DFT results

wurtzite zinc monoxide [P6_3mc], osmium substitutional on zinc, charge +1, spin 3/2, about Cs symmetry, nucleus: Zn with 4 O at 1.95 Å, 3.47 Å from the atom with the most spin, mean of 2 alike; PBEsol on HSE06 geometries (remark: the ground state is unsure; the isotropic part lacks core polarization); isotropic hyperfine coupling constant of ⁶⁷Zn: 9.30 MHz; ⁶⁷Zn dipolar hyperfine coupling T (A∥ = a_iso + 2T): 0.68 MHz
InGaZnO4 (indium gallium zinc oxide) [P2/m], tungsten–magnesium defect pair (W_In–Mg_Zn), Ga and Zn ordered in rows, charge +2, spin 1/2, on the In site with 6 O at a mean 2.19 Å, about C1 symmetry, nucleus: Zn with 4 O at 1.96 to 2.06 Å, 3.57 Å from the atom with the most spin; PBEsol on HSE06 geometries (remark: sensitive to the k-mesh; the isotropic part lacks core polarization); isotropic hyperfine coupling constant of ⁶⁷Zn: 2.48 MHz; ⁶⁷Zn dipolar hyperfine coupling T (A∥ = a_iso + 2T): 0.28 MHz
sapphire (aluminium oxide), zinc–nitrogen defect pair (Zn_Al–N_O), charge +1, spin 1/2, about C1 symmetry, nucleus: Zn with 4 O at 1.84 to 2.01 Å and 1 N at 2.22 Å, part of the defect, 2.22 Å from the atom with the most spin; PBEsol on HSE06 geometries (remark: this charge is never the stable one; the isotropic part lacks core polarization); isotropic hyperfine coupling constant of ⁶⁷Zn: -10.4 MHz; ⁶⁷Zn dipolar hyperfine coupling T (A∥ = a_iso + 2T): -4.91 MHz